Simulation summary

Formula & Space group & Case & Functional & Remark & Result \\
\hline
MgZrO$_{3}$ (magnesium zirconate) & R3c & (11$\bar{2}$0) surface, against: SiC & band alignment (HSE06, as a correction to r²SCAN) & - & HSE06 conduction band offset relative to cubic SiC 2.65 eV; HSE06 valence band offset (hole barrier) from cubic SiC 1.64 eV; min(CBO, VBO) vs. cubic SiC (HSE06, most stable face) 1.64 eV \\
(100)-oriented Ca$_{2}$LaGa$_{3}$HfSi$_{2}$O$_{14}$ surface & C2 & against: SiC & band alignment (HSE06, as a correction to r²SCAN) & - & HSE06 conduction band offset relative to cubic SiC 1.90 eV; HSE06 valence band offset (hole barrier) from cubic SiC 1.74 eV; min(CBO, VBO) vs. cubic SiC (HSE06, most stable face) 1.74 eV \\
(11$\bar{2}$0)-oriented rhombohedral perovskite lanthanum aluminum oxide surface & - & - & band alignment (HSE06, as a correction to r²SCAN) & about 1.3 eV more on a face of like energy & HSE06 conduction band offset relative to cubic SiC 2.31 eV \\
(100)-oriented Ca$_{4}$La$_{2}$Ga$_{5}$Hf$_{2}$Si$_{4}$BO$_{28}$ surface & C2 & against: SiC & band alignment (HSE06, as a correction to r²SCAN) & - & HSE06 conduction band offset relative to cubic SiC 2.27 eV; HSE06 valence band offset (hole barrier) from cubic SiC 1.40 eV; min(CBO, VBO) vs. cubic SiC (HSE06, most stable face) 1.40 eV \\
Nd$_{2}$Si$_{2}$O$_{7}$ (neodymium disilicate) & P$\bar{1}$ & (100) surface, against: SiC & band alignment (HSE06, as a correction to r²SCAN) & about 0.3 eV less on a face of like energy; 4f levels left out & HSE06 conduction band offset relative to cubic SiC 2.55 eV \\